Calculated properties

formula	space group	functional	remark	enthalpy of formation [eV/atom]
AuCu2Zn	P4/mmm	HSE06	-	-0.2
PtAg5	P-62m	HSE06	doubtful: it includes the strain energy of another functional's geometry	0.0
Sn3GeSe8	C2	PBEsol+D3(BJ)	doubtful: it includes the strain energy of another functional's geometry	-0.2
Zr2IClBr4	Pm	rVV10	-	-1.6
Y2PTe	R-3m	PBEsol	-	-1.6
Mn5Si	R32	optB88-vdW	doubtful: the cell isn't fully relaxed	-0.1
BaCa2S3	Immm	HSE06	-	-2.2
BaYAgSSe2	Cmcm	LDA	doubtful: it includes the strain energy of another functional's geometry	-1.7